Computed values

According to BEEF-vdW, Ga$_{2}$GeN (No. 194) (under 9 GPa pressure) has a D(E) averaged from about 0.2 eV below to about 0.2 eV above E$_{F}$ of 0.337 states/eV per atom.

At the PBEsol+SOC level, inverse Heusler Mn$_{2}$CoGe (-2.25% (001) biaxial strain) shows a D(E) averaged from about 0.2 eV below to about 0.2 eV above E$_{F}$ of 0.782 states/eV per atom, a highest spin moment of any atom of 2.573 Bohr magnetons and a largest single-atom μ$_{orb}$ (magnitude) of 0.024 Bohr magnetons.

According to SOGGA, Hf$_{5}$Tl$_{2}$N$_{3}$ (No. 166) has a D(E) averaged from about 0.2 eV below to about 0.2 eV above E$_{F}$ of 0.367 states/eV per atom.

At the GGA-PBEsol level, Ir$_{3}$Si (No. 140) (+3% (001) biaxial strain) shows a D(E) averaged from about 0.2 eV below to about 0.2 eV above E$_{F}$ of 0.763 states/eV per atom, a strain energy of 34.46 meV atom⁻¹ and a mean in-plane stress σ$_{∥}$ (positive = tensile) of 12.21 GPa.

At the r2SCAN-L level, Cd$_{2}$SnMg$_{2}$Se$_{5}$ (No. 107) shows a D(E) averaged from about 0.2 eV below to about 0.2 eV above E$_{F}$ of 0.091 states/eV per atom.

According to GAM, RuCu$_{3}$Al$_{6}$ (No. 156) has a D(E) averaged from about 0.2 eV below to about 0.2 eV above E$_{F}$ of 0.216 states/eV per atom.

According to HSE06+D3(BJ), TiSn$_{2}$S$_{2}$Te$_{2}$Se$_{2}$ (No. 12) (-1% (100) biaxial strain) (remark: doubtful) has a D(E) averaged from about 0.2 eV below to about 0.2 eV above E$_{F}$ of 0.154 states/eV per atom.

According to r²SCAN, Zr$_{6}$IrSb$_{2}$ (No. 189) (+2.4% (0001) biaxial strain) has a D(E) averaged from about 0.2 eV below to about 0.2 eV above E$_{F}$ of 0.599 states/eV per atom, a strain energy of 17.34 meV atom⁻¹ and a mean in-plane stress σ$_{∥}$ (positive = tensile) of 5.368 GPa.

According to rMS-RPBEl, BaNbS$_{3}$ (No. 221) has a D(E) averaged from about 0.2 eV below to about 0.2 eV above E$_{F}$ of 0.286 states/eV per atom.

According to LDA, In3BSb4 (Amm2) has a D(E) averaged from about 0.2 eV below to about 0.2 eV above E$_{F}$ of 0.103 states/eV per atom.

According to HSE, LaMnNP (No. 129) has a D(E) averaged from about 0.2 eV below to about 0.2 eV above E$_{F}$ of 0.076 states/eV per atom, an electron spin polarization in an energy window around E$_{F}$ of 49.09 % and a highest spin moment of any atom of 2.097 Bohr magnetons.

According to GGA-PBEsol, WRu$_{2}$Ni$_{3}$Al$_{4}$ (No. 99) has a D(E) averaged from about 0.2 eV below to about 0.2 eV above E$_{F}$ of 0.606 states/eV per atom.

At the GGA-PBEsol level, BaV$_{2}$PbO$_{6}$ (No. 123) shows a D(E) averaged from about 0.2 eV below to about 0.2 eV above E$_{F}$ of 0.344 states/eV per atom, an electron spin polarization in an energy window around E$_{F}$ of 12.74 % and a highest spin moment of any atom of 0.346 Bohr magnetons.

According to r2SCAN-L, WGe (P4/nmm) has a D(E) averaged from about 0.2 eV below to about 0.2 eV above E$_{F}$ of 0.204 states/eV per atom and an average Fermi velocity of 4.298 10⁵ m/s.

According to HSE, La2AgHg (Fm-3m) (remark: doubtful) has a D(E) averaged from about 0.2 eV below to about 0.2 eV above E$_{F}$ of 0.705 states/eV per atom.

At the vdW-DF-cx level, Ni2AgSn6 (C2/m) (+0.75% biaxial strain in the (001) plane) shows a D(E) averaged from about 0.2 eV below to about 0.2 eV above E$_{F}$ of 0.464 states/eV per atom.

According to vdW-DF-cx, Ba2Au3Sn4As (P-4m2) has a D(E) averaged from about 0.2 eV below to about 0.2 eV above E$_{F}$ of 0.403 states/eV per atom.

At the OFR2 level, Zr$_{2}$PtPdGa$_{2}$ (No. 187) shows a D(E) averaged from about 0.2 eV below to about 0.2 eV above E$_{F}$ of 0.525 states/eV per atom.

At the GFN1-xTB (tight binding) level, Ti3NiS6 (R-3) (remark: doubtful: it relaxed to a cell whose proportions differ from the given one's by over 8%) shows a D(E) averaged from about 0.2 eV below to about 0.2 eV above E$_{F}$ of 2.055 states/eV per atom.

According to LDA, Zr2NbSe3Te3 (P3m1) has a D(E) averaged from about 0.2 eV below to about 0.2 eV above E$_{F}$ of 0.496 states/eV per atom.

At the HSE level, Mn$_{2}$Li$_{3}$Au$_{3}$ (No. 47) (remark: not the ground state) shows a D(E) averaged from about 0.2 eV below to about 0.2 eV above E$_{F}$ of 0.300 states/eV per atom, an electron spin polarization in an energy window around E$_{F}$ of -14.85 % and a highest spin moment of any atom of 4.579 Bohr magnetons.

According to GGA-PBEsol, PdSn4 (Ccce) (remark: doubtful) has a D(E) averaged from about 0.2 eV below to about 0.2 eV above E$_{F}$ of 0.395 states/eV per atom.

According to HSE, LaGa$_{2}$ (No. 227) has a D(E) averaged from about 0.2 eV below to about 0.2 eV above E$_{F}$ of 0.507 states/eV per atom.

At the LDA level, CSe$_{2}$ (No. 164) shows a D(E) averaged from about 0.2 eV below to about 0.2 eV above E$_{F}$ of 0.548 states/eV per atom, an average Fermi velocity of 6.304 10⁵ m/s and an E − E(Pnma) of 466.2 meV atom⁻¹.

According to MS-PBEl, Sc$_{2}$SiSe (No. 166) (under uniaxial strain of +3% in the [11$\bar{2}$0] direction, other dimensions fixed) has a D(E) averaged from about 0.2 eV below to about 0.2 eV above E$_{F}$ of 0.182 states/eV per atom and an average Fermi velocity of 5.311 10⁵ m/s.

At the r²SCAN level, TiPt$_{3}$ (No. 59) (at the lattice parameters of TiNi$_{3}$) shows a D(E) averaged from about 0.2 eV below to about 0.2 eV above E$_{F}$ of 0.355 states/eV per atom.

According to OFR2, Ba2AuCuAs2 (P-6m2) (at 8 GPa) has a D(E) averaged from about 0.2 eV below to about 0.2 eV above E$_{F}$ of 0.086 states/eV per atom.

At the HSE level, CuAlOSe (P4/nmm) shows a D(E) averaged from about 0.2 eV below to about 0.2 eV above E$_{F}$ of 0.104 states/eV per atom.

At the LAK level, Mn2NiSn (P4/mmm) shows a D(E) averaged from about 0.2 eV below to about 0.2 eV above E$_{F}$ of 0.412 states/eV per atom, an average Fermi velocity of 6.465 10⁵ m/s, an electron spin polarization in an energy window around E$_{F}$ of -14.61 % and a highest spin moment of any atom of 3.867 Bohr magnetons.

At the HSE level, ZrPtAl (No. 189) (remark: doubtful: the average over energy may be far from the value at the Fermi level itself, and can even change the other way) shows a D(E) averaged from about 0.2 eV below to about 0.2 eV above E$_{F}$ of 0.502 states/eV per atom.

According to HSE, Ti$_{7}$Mo (No. 123) has a D(E) averaged from about 0.2 eV below to about 0.2 eV above E$_{F}$ of 1.228 states/eV per atom.

At the LDA level, MgRh4CoGa2 (P4/mmm) (+1.2% shear strain between [001] and [110]) shows a D(E) averaged from about 0.2 eV below to about 0.2 eV above E$_{F}$ of 0.806 states/eV per atom, an electron spin polarization in an energy window around E$_{F}$ of -53.63 %, a highest spin moment of any atom of 1.923 Bohr magnetons, a strain energy of 0.712 meV atom⁻¹ and a τ of 1.461 GPa.